Calculated properties

a-Ta0.58Bi0.25Zn0.09Al0.08O2.04 was studied in r²SCAN+rVV10 (remark: a learned potential made the glass), where its gravimetric density equals 7.739 g/cm³, its modulus of elasticity in tension equals 89.8 GPa, its mean coordination of the cations equals 5.58, its average bond distance equals 2.064 Å and its formation energy per atom equals -2.63 eV atom⁻¹.

a-Bi0.68Pb0.25Nb0.07O1.45 was studied in r²SCAN+rVV10 (remark: a learned potential made the glass), where its gravimetric density equals 8.130 g/cm³, its modulus of elasticity in tension equals 37.9 GPa, its mean coordination of the cations equals 4.82, its average bond distance equals 2.278 Å and its formation energy per atom equals -1.42 eV atom⁻¹.

amorphous silicon aluminum oxynitride (Al/(Si+Al) = 0.45, N/(N+O) = 0.48) was studied in r²SCAN+rVV10 (remark: a learned potential made the glass), where its gravimetric density equals 2.945 g/cm³, its modulus of elasticity in tension equals 177 GPa, its mean coordination of the cations equals 4.13, its average bond distance equals 1.766 Å and its formation energy per atom equals -2.09 eV atom⁻¹.

Within r²SCAN+rVV10, amorphous silicon aluminum boron oxynitride (Al/(Si+Al+B) = 0.23, B/(Si+Al+B) = 0.06, N/(N+O) = 0.3) (remark: a learned potential made the glass) is found to have a gravimetric density of 2.607 g/cm³, a modulus of elasticity in tension of 121 GPa, a mean coordination of the cations of 3.97, an average bond distance of 1.693 Å and a formation energy per atom of -2.33 eV atom⁻¹.